First-principles data

When a GaAlNP(11-20) slab (P3m1) (d_slab = 3.5 Å) is calculated with PET-OMat-S (machine-learned potential) (remark: doubtful), the surface energy is 0.29 J/m^2.
When a ScHfNi(001) slab (Pnma) (d_slab = 11.4 Å) is calculated with DFT (r2SCAN), the surface energy is 1.83 J/m^2.
We ran PET-OMAD-S (machine-learned potential) on an InAl4P3Sb2(11-20) slab (R3m) (d_slab = 6.2 Å) and found that its surface energy is 0.70 J/m^2.
When a La4YSn3(100) slab (I4/mcm) (d_slab = 12.4 Å) is calculated with DFT (PBEsol), the surface energy is 1.03 J/m^2.
We ran DFT (r2SCAN) on the (100) surface of Sr5SSe4 (I4/mmm) (4.4 Å film) and found that its surface energy is 0.70 J/m^2.
We ran MACE-MPA-0 (machine-learned potential) on the (010) facet of AlNbO4 (aluminum orthoniobate) (C2/c) (d_slab = 10.1 Å) and found that its surface energy is 1.14 J/m^2.
We ran TM on a HfNiP(010) slab (Pnma) (d_slab = 7.3 Å) (remark: doubtful: it includes the strain energy of another functional's geometry) and found that its surface energy is 2.55 J/m^2.
We ran DFT (r2SCAN) on an Au2Cu3(110) slab (Immm) (d_slab = 8.6 Å) and found that its surface energy is 1.23 J/m^2. Experimentally, Cu0.6Au0.4 (alloy) has a mean surface energy of 0.93 J/m² (1123 K).
When an YScAuAg(110) slab (F-43m) (d_slab = 4.9 Å) is calculated with r²SCAN+D3(BJ)-ATM, the surface energy is 1.22 J/m^2.
When a Rb2PdO2(010) slab (Cmc21) (d_slab = 11.2 Å) is calculated with r²SCAN+D3(BJ), the surface energy is 0.82 J/m^2.
We ran r²SCAN+rVV10 on the (110) surface of Rb3CrH6 (Fm-3m) (9.3 Å film) (remark: doubtful: it includes the strain energy of another functional's geometry) and found that its surface energy is 0.46 J/m^2.
When the (001) surface of Ta3Au2 (I4/mmm) (15.2 Å film) is calculated with PET-MAD-S 1.6 (machine-learned potential), the surface energy is 1.55 J/m^2.
When the (110) surface of Fr5Br2I3 (C2/m) (5.1 Å film) is calculated with hybrid DFT (HSE06), the surface energy is 0.15 J/m^2.
When the (101) surface of PdIn4 (P4/nbm) (4.3 Å film) is calculated with DFT (r2SCAN) (remark: doubtful: it includes the strain energy of another functional's geometry), the surface energy is 0.60 J/m^2.
We ran GAM on an Y3NiAl3Ge2(10-10) slab (P-62m) (d_slab = 6.0 Å) and found that its surface energy is 1.37 J/m^2.
When a KAuBr3(100) slab (C2/m) (d_slab = 21.5 Å) is calculated with r²SCAN+SOC (remark: doubtful: it includes the strain energy of another functional's geometry), the surface energy is 0.16 J/m^2.